Q: What does HSE06+SOC give for electrons in BaZn(SeO4)2 (R-3)?
A: The thermopower at room temperature for a doping level of 1e+18 cm⁻³ is -398 uV/K, the thermopower at room temperature for a doping level of 1e+19 cm⁻³ is -208 uV/K and the thermopower at room temperature for a doping level of 1e+20 cm⁻³ is -67 uV/K.

Task: estimate the r²SCAN+SOC result for electrons as charge carriers in KAuTe (P6_3/mmc) (remark: The undoped crystal's own electrons and holes change the coefficient by 10 μV/K or more up to 10¹⁹ per cm³ at 300 K, up to 10¹⁹ at 600 K and up to 10²⁰ at 900 K, and the second set's often at heavier doping and lower temperature too. Those values hang on the overlap, and on giving electrons and holes the same relaxation time. r2SCAN can close a real gap).
Answer: thermopower at room temperature for a doping level of 1e+18 cm⁻³ -52 uV/K, thermopower at room temperature for a doping level of 1e+19 cm⁻³ -61 uV/K and thermopower at room temperature for a doping level of 1e+20 cm⁻³ -29 uV/K

Q: What does r²SCAN+SOC give for electrons in α-CsHF2 (I4/mcm)?
A: The thermopower at room temperature for a doping level of 1e+18 cm⁻³ is -411 uV/K, the thermopower at room temperature for a doping level of 1e+19 cm⁻³ is -220 uV/K and the thermopower at room temperature for a doping level of 1e+20 cm⁻³ is -72 uV/K.

Task: estimate the HSE06+SOC result for hole-type charge carriers in Ba4Ti3O10 (Fmm2).
Answer: thermopower at room temperature for a doping level of 1e+18 cm⁻³ 770 uV/K, thermopower at room temperature for a doping level of 1e+19 cm⁻³ 571 uV/K, thermopower at room temperature for a doping level of 1e+20 cm⁻³ 372 uV/K and thermopower at room temperature for a doping level of 1e+21 cm⁻³ 170 uV/K

Task: estimate the HSE06+SOC result for electrons as charge carriers in TlI-type stannous sulfide.
Answer: thermopower at room temperature for a doping level of 1e+18 cm⁻³ -360 uV/K, thermopower at room temperature for a doping level of 1e+19 cm⁻³ -173 uV/K and thermopower at room temperature for a doping level of 1e+20 cm⁻³ -49 uV/K

Q: What does HSE06+SOC give for hole-type charge carriers in MgSnTeO6 (P321) (remark: The holes are so heavy that they may hop rather than move in bands, which the calculation assumes)?
A: The thermopower at room temperature for a doping level of 1e+18 cm⁻³ is 815 uV/K, the thermopower at room temperature for a doping level of 1e+19 cm⁻³ is 617 uV/K, the thermopower at room temperature for a doping level of 1e+20 cm⁻³ is 418 uV/K and the thermopower at room temperature for a doping level of 1e+21 cm⁻³ is 218 uV/K.

Task: estimate the HSE06+SOC result for electrons as charge carriers in Ga2GeS (I-42d).
Answer: thermopower at room temperature for a doping level of 1e+18 cm⁻³ -201 uV/K, thermopower at room temperature for a doping level of 1e+19 cm⁻³ -67 uV/K and thermopower at room temperature for a doping level of 1e+20 cm⁻³ -74 uV/K

Q: What does r²SCAN+SOC give for hole-type charge carriers in Ba2LaAuO6 (Fm-3m)?
A: The thermopower at room temperature for a doping level of 1e+18 cm⁻³ is 714 uV/K, the thermopower at room temperature for a doping level of 1e+19 cm⁻³ is 516 uV/K, the thermopower at room temperature for a doping level of 1e+20 cm⁻³ is 319 uV/K and the thermopower at room temperature for a doping level of 1e+21 cm⁻³ is 136 uV/K.

Task: estimate the HSE06+SOC result for electrons in MgZnS2 (Pmn21).
Answer: thermopower at room temperature for a doping level of 1e+18 cm⁻³ -311 uV/K, thermopower at room temperature for a doping level of 1e+19 cm⁻³ -134 uV/K and thermopower at room temperature for a doping level of 1e+20 cm⁻³ -35 uV/K

Task: estimate the HSE06+SOC result for hole-type charge carriers in PbAlO(BO3) (Pnma).
Answer: thermopower at room temperature for a doping level of 1e+18 cm⁻³ 528 uV/K, thermopower at room temperature for a doping level of 1e+19 cm⁻³ 331 uV/K, thermopower at room temperature for a doping level of 1e+20 cm⁻³ 150 uV/K and thermopower at room temperature for a doping level of 1e+21 cm⁻³ 38 uV/K

Q: What does r²SCAN+SOC give for hole-type charge carriers in tetragonal yttrium oxide fluoride?
A: The thermopower at room temperature for a doping level of 1e+18 cm⁻³ is 777 uV/K, the thermopower at room temperature for a doping level of 1e+19 cm⁻³ is 579 uV/K, the thermopower at room temperature for a doping level of 1e+20 cm⁻³ is 381 uV/K and the thermopower at room temperature for a doping level of 1e+21 cm⁻³ is 185 uV/K.

Q: What does HSE06+SOC give for electrons as charge carriers in CaB4O6F2 (P-1)?
A: The thermopower at room temperature for a doping level of 1e+18 cm⁻³ is -441 uV/K, the thermopower at room temperature for a doping level of 1e+19 cm⁻³ is -247 uV/K and the thermopower at room temperature for a doping level of 1e+20 cm⁻³ is -88 uV/K.

Q: What does HSE06+SOC give for holes in CuP10 (P-1)?
A: The thermopower at room temperature for a doping level of 1e+18 cm⁻³ is 617 uV/K, the thermopower at room temperature for a doping level of 1e+19 cm⁻³ is 419 uV/K, the thermopower at room temperature for a doping level of 1e+20 cm⁻³ is 220 uV/K and the thermopower at room temperature for a doping level of 1e+21 cm⁻³ is 28 uV/K.

Task: estimate the r²SCAN+SOC result for electrons as charge carriers in C14H16N14Zn (C2/m).
Answer: thermopower at room temperature for a doping level of 1e+18 cm⁻³ -596 uV/K, thermopower at room temperature for a doping level of 1e+19 cm⁻³ -398 uV/K, thermopower at room temperature for a doping level of 1e+20 cm⁻³ -207 uV/K and thermopower at room temperature for a doping level of 1e+21 cm⁻³ -51 uV/K

Task: estimate the r²SCAN+SOC result for electrons as charge carriers in Cs2KRhF6 (Fm-3m).
Answer: thermopower at room temperature for a doping level of 1e+18 cm⁻³ -727 uV/K, thermopower at room temperature for a doping level of 1e+19 cm⁻³ -529 uV/K, thermopower at room temperature for a doping level of 1e+20 cm⁻³ -332 uV/K and thermopower at room temperature for a doping level of 1e+21 cm⁻³ -141 uV/K

Task: estimate the r²SCAN+SOC result for hole-type charge carriers in barium cadmium diphosphate (P-1) (remark: The holes are so heavy that they may hop rather than move in bands, which the calculation assumes).
Answer: thermopower at room temperature for a doping level of 1e+18 cm⁻³ 737 uV/K, thermopower at room temperature for a doping level of 1e+19 cm⁻³ 538 uV/K, thermopower at room temperature for a doping level of 1e+20 cm⁻³ 341 uV/K and thermopower at room temperature for a doping level of 1e+21 cm⁻³ 149 uV/K